{"formula": "HgCdSeTe", "sg": "R3m", "xc": "Stillinger-Weber (force field)", "B0 [GPa]": 47}